[r2SCAN] Ba2Cd2Cu4ZnHg (space group C222): formation energy = -0.10 eV/atom
[PBEsol] In5NP2As2 (space group R3m): formation energy = -0.03 eV/atom